Simulation summary

When an O atom (neighbours Zn at 1.86 Å (which has 4 O), In at 2.06 Å (6 O), In at 2.09 Å (6 O)) in InGaZnO4 (amorphous, quench rate = 3 K/ps) (pristine, quenched model 1, 1 eV broadening, energies calibrated against the measured ZnO peak) is calculated with r2SCAN with half a core hole (remark: such values missed their lab check; a learned potential made the glass), the onset of the O K-edge absorption (where the cross-section reaches 0.25 Mb) is 531.55 eV, the centroid of the O K-edge absorption (over 528 to 548 eV) is 538.88 eV, the peak energy of the O K-edge absorption (1st of 4 peaks) is 533.6 eV, the peak energy of the O K-edge absorption (2nd of 4 peaks) is 539.5 eV, the peak energy of the O K-edge absorption (3rd of 4 peaks) is 542.3 eV and the peak energy of the O K-edge absorption (4th of 4 peaks) is 544.6 eV.